double perovskite NaLa₂OsO₆ by HSE06 => calculated band gap 2.58 eV
strontium bismuth oxide Sr₄BiO₇ in P2₁, No. 4 by HSE06 => calculated band gap 2.40 eV
La₂Ir₂Zn intermetallic in Immm, No. 71 by r2SCAN => calculated band gap 0.00 eV
Tl4OsO5 in I4 by HSE06 => calculated band gap 1.38 eV
nickel ruthenium fluoride NiRuF₅ in C2/c, No. 15 by r²SCAN+U => calculated band gap 0.75 eV
NiGeS in Pca2₁, No. 29 by HSE06 => calculated band gap 0.39 eV
calcium cadmium bromide CaCd₂Br₆ in C2/m, No. 12 by r²SCAN+rVV10 => calculated band gap 3.55 eV
lithium uranium iodide LiUI₆ in P3̄1m, No. 162 by HSE06 => calculated band gap 1.68 eV
AuNpN in P4/nmm by HSE06 => calculated band gap 0.00 eV
potassium cerium yttrium sulfide K₃Ce₂YS₆ in C2/m, No. 12 by HSE06 => calculated band gap 2.94 eV
radium titanium oxide Ra₃Ti₂O₇ in I4/mmm, No. 139 by HSE06 => calculated band gap 3.25 eV
Lu3CuO6 in P-1 by r2SCAN => calculated band gap 0.64 eV